Simulation summary

compound & system & theory & remark & result \\
\hline
clean Rh(111) & reaction NMe2* → NMe* + CH3* (ligand's decomposition on a metal; following HNMe2 → NMe2* + H), surface cell area 0.99 nm² & r2SCAN+rVV10 & r2SCAN+rVV10's magnetism here may be an artefact & Bader charge of reacting N (TS) -0.85 e; Bader charge of reacting C (TS) -0.07 e \\
(11-20) face of AlN, otherwise bare & reaction C2H5* + H* → C2H6(g) (recombinative desorption) at two bonded surface atoms (Al-C2H5 and N-H), 1.07 nm² surface cell & r2SCAN+rVV10 & charges from the smooth valence density & Bader partial charge q of the N reaction center in the transition state -2.18 e; Bader partial charge q of the Al reaction center in the transition state 2.39 e; Bader partial charge q of the H reaction center in the transition state 0.32 e; Bader partial charge q of the C reaction center in the transition state -0.55 e \\